## orthorhombic Ba2SiO4 (Pnma), neutral Ba vacancy (20-fold site), 28-atom cell
PBEsol results
displacement d_max of the most displaced host atom: 0.245 Å

## tetragonal BrCs2I5Sn (I4mm), neutral Sn self-interstitial (Sn(i)), 36-atom simulation cell
PBEsol results
displacement d_max of the most displaced host atom: 0.803 Å

## orthorhombic KP2Pt2Y (Pmm2), neutral interstitial H (H(i)), 24-atom simulation cell
PBE results
displacement d_max of the most displaced host atom: 0.239 Å

## monoclinic Al5GaN6 (Cm), neutral Al self-interstitial (Al(i)), 24-atom simulation cell
PBE results
displacement d_max of the most displaced host atom: 1.843 Å

## rhombohedral ordered Sn0.2Si0.8C (R3m), neutral interstitial H (H(i)), 40-atom simulation cell
PBEsol results
displacement d_max of the most displaced host atom: 0.268 Å

## tetragonal CSi (I-4m2), neutral interstitial Li (Li(i)), biaxial ε∥ = +1% on (001), 32 atoms/cell
PBE results
displacement d_max of the most displaced host atom: 0.089 Å

## InGa2Al3N6 (P3m1), neutral In interstitial, 36-atom cell
PBEsol results
displacement d_max of the most displaced host atom: 1.576 Å

## Ga2AlAs3 (Cm), neutral Cu interstitial, under -1.6% of biaxial strain in the (10-10) plane ({211} on the underlying cubic axes), 24-atom cell
PBE results
displacement d_max of the most displaced host atom: 0.141 Å

## tetragonal O2Zr (P42/nmc), neutral interstitial Li (Li(i)), 48-atom simulation cell
PBEsol results
displacement d_max of the most displaced host atom: 0.169 Å

## rhombohedral AlGaNP (R3m), neutral P-on-Al antisite defect (P(Al)), 28-atom simulation cell
PBE results
displacement d_max of the most displaced host atom: 0.206 Å

## monoclinic ordered GeS0.25Se0.375Te0.375 (Pm), neutral Te self-interstitial (Te(i)), 32-atom simulation cell
rVV10 results
displacement d_max of the most displaced host atom: 1.197 Å

## tetragonal CuNaO (I4/mmm), neutral Cu self-interstitial (Cu(i)), 36-atom simulation cell
PBE results
displacement d_max of the most displaced host atom: 0.144 Å